First-principles data

Within r2SCAN, Y at the Al position in CsCl-type ruthenium aluminide (remark: not checked against measurements) is found to have a trace of the relaxation volume tensor of 12.3 Å^3, a slope of the defect formation energy versus biaxial strain in the (001) plane (tensile positive) of -182 meV/% and a strain coefficient of the formation energy for uniaxial stress along [100], tension positive of -62 meV/%. Within r2SCAN+rVV10, the reaction RuCp2 → C10H9Ru* + H* (by C-H scission, on the surface's metal atoms; RuCp2 = bis(cyclopentadienyl)ruthenium) at a full inhibitor layer of acetic acid (bound by AcOH → C2H3O2* + ½ H2; 5.6 per nm²) on bare TiN(100) surface (lateral cell area: 1.78 nm²) (remark: not checked against measurements; from a constrained structure, not a true saddle) is found to have an apparent activation energy relative to the separated reactants of 4.38 eV, an energy barrier with respect to the adsorbed state of 4.93 eV and a ΔETS = ETS(with inhibitor) − ETS(without inhibitor), best site on each surface of 3.64 eV. Within RPBE, Mg at the (10-12)[1-210] symmetric tilt grain boundary in hcp Ru (one solute atom per 0.69 nm²) (remark: only its sign in r2SCAN was checked against measurements) is found to have a Rice-Wang strengthening energy per solute atom (positive = strengthening, negative = embrittling), solute in its most stable site on either fracture surface of -1.49 eV. an O vacancy at the 180° domain wall on (100) in polar orthorhombic (Pca2₁) Hf₀.₅Zr₀.₅O₂ (with the tetragonal pattern reversed and the polar layers in register, cations ordered in planes that alternate along c, charge +2, defect at (0.25, 0.75, 0.25) of the non-polar parent's cell, 3-fold O site, one defect per 51 Å² of wall) was studied in HSE06 on r2SCAN+rVV10 geometries (remark: not checked against measurements; the wall slides freely from some places; the wall is held partway through a step, so it depends on the defects' spacing; uncorrected for its images' field, which can attract the wall), where its domain-wall binding energy of the defect (positive = bound) equals 1.201 eV. Within PBEsol + Landauer transport, Ni in the Σ = 5 (310) symmetric tilt boundary of fcc Rh, tilt axis [001] (substitutional at Rh site, 1.09 solute atoms/nm²) (remark: the same calculation in r2SCAN missed its lab check on pure metals' clean boundaries; what a magnetic solute adds depends strongly on the functional; the functionals differ on the solute's moment; may not be converged; its magnetic state is unsure) is found to have an increase in resistance-area product over the clean boundary of -0.008 fΩ m², an AR of 0.535 fΩ m², a mean electron reflectivity of 55.7 % and a Landauer conductance divided by cross-sectional area of 1.041 ×10¹⁵ S/m². Within r2SCAN, an excess Sb atom in non-crystalline WN (largest-void insertion with ionic relaxation, mean of the per-site values) (remark: a learned potential made the glass) is found to have a Bader partial charge of antimony at rest, not at the saddle point of 0.16 e, a Bader volume of Sb at its equilibrium site of 20.6 Å^3, a local magnetic moment of Sb in the relaxed position of 0.0 μ_B and a nearest-neighbour distance from Sb at its equilibrium position of 2.52 Å. Within rev-vdW-DF2, cleavage of fluorine from surface-bound SiH₂F, with SiH₂ and F both staying adsorbed, on CoSi₂(111) terminated by silicon is found to have a length of the breaking F-Si bond in the transition state of 2.17 Å, a magnitude of the TS imaginary frequency with the slab atoms held fixed of 146 cm⁻¹, a q_ads(TS), net Bader charge of -0.43 e and a zero-point energy correction to the forward activation energy of -0.03 eV. dissociative electron attachment to gas-phase SnF₂Br yielding Br⁻ and SnF₂ was studied in CCSD(T)//ωB97X-D3(BJ) (remark: not checked against measurements), where its thermodynamic energy threshold E_thr at 0 K equals -2.27 eV. Within r2SCAN on r2SCAN+rVV10 geometries, a Cl atom (in Cl3Ti; bonded to Ti; accepting an H bond from O; Cl-Ti 2.34 Å) of the adsorbed product of the step O-H* + TiCl4 → O-TiCl3* + HCl on hydroxylated α-Al2O3(0001), with 15.3 bridging OH per nm² (coverage 0.73 per nm²) (remark: the product may have lower forms) is found to have an initial-state Bader charge of Cl (no core hole) of -0.64 e, a Bader charge of Cl with the core hole (hole charge included) of 0.05 e and a ΔN_Bader of the adsorbate (core-hole state minus ground state, overestimates charge transfer) of 0.23. the attack of HF₂⁻ in water that breaks the Si-Si bond of Si(OSiH₃)(SiH₃)₂-SiH₃ (a model cluster for native-oxide-covered silicon) (reactants plus 3 explicit H2O, etchant conc. 1 M, direct non-adduct route) was studied in ωB97M-V/C-PCM//B3LYP-D4 (remark: this method missed its lab check; B3LYP-D4 and ωB97M-V disagree, so the saddle may be misplaced; a lower path may exist), where its maximum Gibbs energy rise from the reactants or any minimum to a later transition state at 25 °C equals 100.7 kJ mol⁻¹ and its decadic logarithm of the Eyring–Polanyi rate per bond in s⁻¹ at 25 °C with etchant at 1 mol dm⁻³ equals -4.8. the gas-phase reaction SnCl3(OPh) → SnCl3 + OPh was studied in a collision-limit estimate on PBE0-D3(BJ) (remark: not checked against measurements), where its log10 of an upper bound on the high-pressure rate constant in s⁻¹ at 200 °C equals -4.8, its log10 of an upper bound on the high-pressure rate constant in s⁻¹ at 300 °C equals -0.6 and its log10 of an upper bound on the high-pressure rate constant in s⁻¹ at 400 °C equals 2.4. missing O atom near the interface of amorphous Al₂O₃ with amorphous InGaZnO₄ (a-Al₂O₃ side, 2.0 Å from interface 2, site with 2 Al nearest neighbors) was studied in HSE06 (remark: one site in one model; one charge is only metastable; not converged with the cell's size; a lower structure may be missing; this method missed its lab check), where its E(+2/0) − EV, with EV of amorphous Al₂O₃ equals 3.65 eV and its thermodynamic transition level (+2/0), energy below the conduction band minimum of amorphous Al₂O₃ equals 1.79 eV. An ordered monolayer of the sulfonic acid C18H38O3S (R-SO3H → RSO3* + H*, R = octadecyl, H* on a surface anion) on unmodified HfO₂(001) in the monoclinic phase (2-molecule cell, 2.53 molecules/nm²) was studied in r2SCAN+rVV10 on rev-vdW-DF2 geometries (remark: not checked against measurements; includes a rearrangement of the surface), where its energy of reaction per attached molecule starting from the unfunctionalised substrate and the gas (negative if downhill) equals -4.69 eV. SiO₂ (silica) (P3₁21) (low-quartz structure, tension ∥ [21̄1̄0], all other σij = 0) was studied in r2SCAN, where its lateral strain in the [011̄0] direction at 1% elongation equals -0.2 %, its lateral strain in the [011̄0] direction at 2.5% elongation equals -0.3 %, its lateral strain in the [011̄0] direction at 5% elongation equals -0.5 %, its lateral strain in the [011̄0] direction at 7.5% elongation equals -0.4 %, its lateral strain in the [011̄0] direction at 10% elongation equals -0.5 % and its lateral strain in the [011̄0] direction at 12.5% elongation equals -0.5 %. Within PBEsol, a supported Mo_3 cluster on bare InP(110) (putative ground state, reactive adsorption included) (remark: the same calculation in r2SCAN+rVV10 missed its lab check; may include a change of the surface itself; an atom lies within the surface; it reacts with the surface, and a lower structure may well be missing) is found to have an energy gain per atom on clustering of isolated adatoms (positive if clustering is favourable) of 1.40 eV, an E_f/atom, referenced to the bulk metal of 1.31 eV and an Eb = (E_slab + n E_atom − E_cluster/slab)/n of 5.81 eV. wurtzite AlN with 16.7% Mg and 16.7% Ti on the cation sublattice ((0001)-oriented film at +2% biaxial strain, single Al₃₂Mg₈Ti₈N₄₈ special quasirandom structure, monodomain) was studied in LDA (remark: the same calculation in r2SCAN+rVV10 missed its lab check), where its piezoelectric modulus d33,f of a laterally clamped film along the surface normal equals 17.87 pm/V. Within transition-state theory on rev-vdW-DF2//r2SCAN+rVV10, the reaction Ru(tmm)(CO)3 → Ru(tmm)(CO)2* + CO (Ru(tmm)(CO)3 = tricarbonyl(trimethylenemethane)ruthenium) at a full inhibitor layer of benzoic acid (bound by PhCOOH + NH2* → C7H5O2* + NH3; 4.3 per nm²) on amorphous Si₃N₄ surface with 4.3 NH₂ nm⁻² and 4.3 NH nm⁻² (A = 1.16 nm², P = 10 Pa) (remark: not checked against measurements; from a constrained structure, not a true saddle; its edge-sharing tetrahedra may be unusually reactive; one patch of a glass that a learned potential made; the slab has a lower form; with estimated vibrations) is found to have a base-10 logarithm of the unimolecular rate constant from the adsorbed state in s⁻¹ at 250 °C of -37.2. An O atom (bonded to 1 Ga and 2 Zn; 3.14 Å from the defect) at interstitial H (charge +1; as a hydroxyl; nearest metals Ga at 2.4 Å, Zn at 2.5 Å, Zn at 2.5 Å, Zn at 2.6 Å and Zn at 2.8 Å) in amorphous Ga-Zn oxide (Ga:Zn = 1:2) was studied in LAK on r2SCAN geometries (remark: such values missed their lab check; a learned potential made the glass; includes a lasting rearrangement of the glass), where its ¹⁷O C_Q equals 4.33 MHz. the first intermediate in the aqueous cleavage of the Si-C bond of Si(OH)3-CH2SiH3 (a cluster model of SiC or SiCO) by HF (3 further explicit waters, etchant at 1 mol/L, dissociative path; at this point: with the bond whole) was studied in ωB97M-V/SMD//B3LYP-D4, where its Wiberg bond order (WBO) of the silicon–carbon bond to the leaving group equals 0.34, its IAO-derived charge of the silicon center equals 1.94 e and its leaving C atom charge (IAO) equals -1.01 e. Within r2SCAN, an In atom (bonded to 5 O at 2.03 to 2.49 Å) in amorphous In-Ga-Zn-O (In:Ga:Zn = 3:1:2) (quenched structure 3, no defects) (remark: such values missed their lab check, which had only other elements; a learned potential made the glass) is found to have a ¹¹⁵In nuclear quadrupole coupling constant (C_Q) of 210 MHz and an asymmetry parameter η of the electric field gradient tensor of 0.72. Within DD-PBE0 on HSE06 geometries, a substitutional Al atom in cubic diamond (carbon) (charge 0, spin 1/2, about C3v symmetry, nucleus: C with 4 C at 1.54 Å, 2.73 Å from the atom with the most spin, mean of 3 alike) is found to have an isotropic HFCC for ¹³C of -3.14 MHz, a dipolar ¹³C hyperfine coupling constant T (A∥ = a_iso + 2T) of 0.57 MHz and a spin-up minus spin-down electron count in the atom's Voronoi cell of 0.000 electrons. gaseous CH3NC(CH3)NCH2 was studied in PBE0-D3(BJ), where its electric dipole moment equals 2.55 D, its E_HOMO equals -6.87 eV, its computed HOMO-LUMO gap equals 5.83 eV, its zero-point vibrational energy (ZPVE) equals 309.2 kJ mol⁻¹ and its standard molar entropy at 298 K equals 353 J/(mol K). An In atom (bonded to 6 O at 2.07 to 2.30 Å) in amorphous In-Ga-Zn-O (In:Ga:Zn = 1:3:6) (quenched structure 2, no defects) was studied in HSE06 on r2SCAN geometries (remark: such values missed their lab check, which had only other elements; a learned potential made the glass), where its ¹¹⁵In nuclear quadrupole coupling constant (C_Q) equals 269 MHz. Pb-doped m-HfO₂ (P21/c), 9.38 cat% Pb, with 4.69% compensating O vacancies (zero external stress, random alloy modelled by one Hf₂₉Pb₃O₆₁ SQS) was studied in r2SCAN (remark: not checked against measurements), where its tr(ε∞)/3 equals 4.78. Within B2GP-PLYP-D3(BJ)//ωB97X-D3(BJ), gaseous Ge(NMe2)4 (name: tetrakis(dimethylamino)germane) (remark: not checked against measurements) is found to have a vertical ionization energy of 7.46 eV and an adiabatic ionisation energy of 7.17 eV. Within PBEsol, Y-doped anatase TiO₂ with 2 Y substituting for Ti and 1 oxygen vacancy per 8 formula units (space group P1, fully optimized lattice, most stable atomic arrangement found, axes referred to ideal anatase with a ≤ b) (remark: not checked against measurements; the anatase cell is probably only metastable; the anatase cell is partly reconstructed; an anion lies between two sites, so this means little; includes local shifts around the defects) is found to have an avg. Ti polar shift ∥ a of 0.038 Å, a polar displacement parallel to b averaged over titanium sites of 0.006 Å, an average c-axis polar displacement of titanium atoms of 0.054 Å and an ionic polarization calculated from formal charges of 13.6 μC/cm2. Within PBE0-D3(BJ), the gas-phase reaction CrO2F2 → CrO2F + F is found to have a bond dissociation enthalpy, ΔH_298 of 402.8 kJ mol⁻¹ and an entropy of reaction at 298 K and 1 bar of 160 J/(mol K). Within transition-state theory on optB88-vdW//r2SCAN+rVV10, the reaction O-H* + Ti(NMe2)4 → O-Ti(NMe2)3* + HNMe2 (Ti(NMe2)4 = tetrakis(dimethylamido)titanium) at a full inhibitor layer of (dimethylamino)trimethylsilane (bound by SiMe3(NMe2) + H* → SiC3H9* + C2H7N; 3.4 per nm²), less one molecule per cell, on a-TiO₂ with an OH site density of 4.1 sites/nm² (A = 1.46 nm², P = 10 Pa) (remark: not checked against measurements; one patch of a glass that a learned potential made; with estimated vibrations) is found to have a base-10 logarithm of the unimolecular rate constant from the adsorbed state in s⁻¹ at 250 °C of 11.5, a common logarithm of the rate coefficient for the reverse process (per second) at 250 °C of 9.1 and a log10 of the reactive sticking coefficient at 250 °C of 0.0. the gas-phase reaction e + ZnFCl → ZnF + Cl⁺ + 2e was studied in r2SCAN-D4//ωB97X-D3(BJ) (remark: not checked against measurements), where its thermodynamic energy threshold E_thr at 0 K equals 17.38 eV. Within binary-encounter-Bethe (BEB) theory on Hartree-Fock orbitals with an ωB97M-V threshold, gaseous LaBr2(NH2) (name: amidodibromolanthanum) (remark: not checked against measurements; Hartree-Fock's electronic state may differ from DFT's) is found to have a total cross section for ionization by electron impact at 70 eV of 15.8 Å², a total cross section for ionization by electron impact at 100 eV of 15.0 Å², a total cross section for ionization by electron impact at 200 eV of 11.4 Å², a total cross section for ionization by electron impact at 500 eV of 6.45 Å² and a total cross section for ionization by electron impact at 1000 eV of 3.85 Å². the reactant complex of the gas-phase protolysis Pt(acac)2 + CH3OH → Pt(CH3O)(acac) + Hacac (singlet; Hacac: acetylacetone (enol), acac: acetylacetonate) was studied in ωB97X-D3(BJ), where its S − ΣS(free reactants) at 298 K, 1 bar equals -132.7 J/(mol K) and its q_Hirshfeld (first reactant fragment) equals 0.07 e. Within ωB97X-D3(BJ), the gas-phase reaction HfCp2Cl2 + SiH(OSiH3)3 → Hf(Si(OSiH3)3)CpCl2 + CpH (second reactant: a molecular model of a hydride; surface modeled: silica) is found to have a distance between the newly bonded Hf and Si atoms in the first product of 2.68 Å, a Mayer bond order of the new Hf-Si bond in the first product of 0.92, a Hirshfeld partial charge on the Hf atom of the first product of 0.49 e, a H-C distance (new bond, second product) of 1.11 Å and a Mayer bond order of the second product's new hydrogen–carbon bond of 0.92.